- ordered Mo0.75W0.25O3 in #8, +2.4% (001) biaxial strain: PET-MAD-S 1.6 (machine-learned potential) cell volume per atom 14.3 Å^3/atom